Simulation summary

With r2SCAN, we obtain for Ru at an interstitial site (Ru<sub>i</sub>) in cuprite (Cu<sub>2</sub>O) (remark: the guest may have taken a host atom's site; this charge state isn't settled) a nearest-neighbour Ru–O distance, charge state +1 of 1.99 angstrom.